{"compound": "LaTe", "space_group": "P63/mmc", "system": "spin-orbit: if heavy", "method": "the bands' velocities (r2SCAN, with PBEsol's spin-orbit correction)", "plasma energy in r2SCAN, with any correction for spin-orbit coupling [eV]": 3.00}
{"compound": "SnZnN2", "space_group": "Pmc21", "method": "HSE06", "calculated least direct gap [eV]": 1.35, "density [g/cm³]": 6.56}
{"compound": "MoPb3O6", "space_group": "P-1", "method": "r2SCAN", "volume [Å³/atom]": 18}
{"compound": "(112)-oriented Al12Zn2CdNi3 surface", "space_group": "I41/amd", "system": "no spin", "method": "r2SCAN", "surface energy [J/m2]": 1.3}